Simulation summary

Mo2Ni4Al3Ga3 (I4/mmm) by DFT-PBEsol -> frequency of the lowest Γ-point optical mode (negative values denote imaginary frequencies) 97.03 cm⁻¹
LaCo3Pd2 (No. 65), under uniaxial strain of -2% in the [010] direction by MACE-MPA-0 (machine-learned potential) -> frequency of the lowest Γ-point optical mode (negative values denote imaginary frequencies) 76.84 cm⁻¹
CdPtNiZn (No. 119) by PET-OMat-S (machine-learned potential) -> frequency of the lowest Γ-point optical mode (negative values denote imaginary frequencies) 125.6 cm⁻¹
In6NP2As3 (No. 156) by PET-OMAD-S (machine-learned potential) -> frequency of the lowest Γ-point optical mode (negative values denote imaginary frequencies) 27.37 cm⁻¹
IrPt (Pmma) by DFT-PBEsol -> frequency of the lowest Γ-point optical mode (negative values denote imaginary frequencies) 69.68 cm⁻¹
ScIrGa2 (Cmcm), -3% uniaxial strain along [010] by PET-OMat-S (machine-learned potential) -> frequency of the lowest Γ-point optical mode (negative values denote imaginary frequencies) 79.33 cm⁻¹
Al2PbBr6 (R3) by HSE06+D3 -> frequency of the lowest Γ-point optical mode (negative values denote imaginary frequencies) 24.26 cm⁻¹
Mg2ScSn (P4/mmm), +1.2% biaxial strain in the (001) plane by DFT-HSE06 -> frequency of the lowest Γ-point optical mode (negative values denote imaginary frequencies) 143.5 cm⁻¹
BaAsF (Cmcm), +2% biaxial strain in the (001) plane, other dimensions held by PET-MAD-S 1.6 (machine-learned potential) -> frequency of the lowest Γ-point optical mode (negative values denote imaginary frequencies) 63.69 cm⁻¹
fct FePt by MACE-MPA-0 (machine-learned potential) -> frequency of the lowest Γ-point optical mode (negative values denote imaginary frequencies) 146.0 cm⁻¹
SnS2 (No. 14) by rVV10 -> frequency of the lowest Γ-point optical mode (negative values denote imaginary frequencies) 37.82 cm⁻¹
SrCa2SiCl2 (No. 71) by r²SCAN+rVV10 -> frequency of the lowest Γ-point optical mode (negative values denote imaginary frequencies) 58.97 cm⁻¹